We ran r²SCAN on cubic Ti$_{6}$Ga$_{2}$O (#225) and found that its enthalpy of formation is -0.95 eV atom⁻¹.

When monoclinic NaH$_{8}$BC$_{4}$O$_{4}$ (#15) is calculated with r2SCAN+rVV10, the density ρ is 1.65 g/cc, the ΔE vs. competing phases is 188 meV per atom and the cohesive energy E$_{c}$ is 4.60 eV atom⁻¹.

We ran r2SCAN+rVV10 on the (103) surface of inverse spinel Zn$_{2}$SnO$_{4}$ (#91) (remark: may be polar) and found that its γ$_{surf}$ is 1.62 J/m2.

When the (112) surface of tetragonal Ca$_{5}$Zn$_{3}$ (#140) is calculated with r²SCAN, the γ$_{surf}$ is 0.63 J/m2.

We ran r²SCAN on orthorhombic Y$_{3}$TaN$_{4}$ (#65) and found that its density ρ is 7.90 g/cc, its ΔE vs. competing phases is 69 meV per atom, its cohesive energy E$_{c}$ is 6.67 eV atom⁻¹ and its DOS at the Fermi level is 0.21 per eV per atom.

We ran a search for surface states (r2SCAN+rVV10) on tetragonal AgCuZnSnTe$_{4}$ (#82) (face: (0 0 1)) (remark: a narrow gap among heavy atoms, without spin-orbit coupling) and found that its calculated combined extension of occupied and unoccupied surface states into the gap is 0.00 eV, its calculated in-gap extent of occupied surface states above the bulk VBM is 0.00 eV and its calculated extent of unoccupied surface states into the band gap is 0.00 eV.

When monoclinic ordered In$_{2}$Te$_{1.9375}$Se$_{0.0625}$S (#8) is calculated with HSEsol, the average volume per atom is 32.2 Å³ per atom.

When the (0001) surface of trigonal ZnMnTeO$_{6}$ (#149) is calculated with r2SCAN+U+rVV10, the ionisation energy I at the semilocal level is 7.90 eV and the electron affinity at the semilocal level is 5.31 eV.

When tetragonal Nd$_{4}$InSe$_{3}$ (#139) is calculated with r²SCAN, the enthalpy of formation is -1.76 eV atom⁻¹.

When triclinic K$_{2}$CoCr$_{4}$O$_{14}$·2H$_{2}$O (#2) is calculated with r2SCAN+rVV10, the density ρ is 2.89 g/cc, the ΔE vs. competing phases is 11 meV per atom and the cohesive energy E$_{c}$ is 4.55 eV atom⁻¹.

When the (001) surface of Hf2ZrGeO8 (I-42m) is calculated with r²SCAN, the γ$_{surf}$ is 1.36 J/m2.

When orthorhombic ordered AlAs$_{0.25}$P$_{0.75}$ (#38) is calculated with the study of doping limits (r2SCAN+rVV10, against HSE06's band edges), the E$_{C}$ − E$_{F}$ at the n-type doping limit is -0.99 eV, the Fermi-level limit for hole doping, measured upward from the top of the valence band is -0.16 eV and the lower of the n-type and p-type doping limits is -0.99 eV.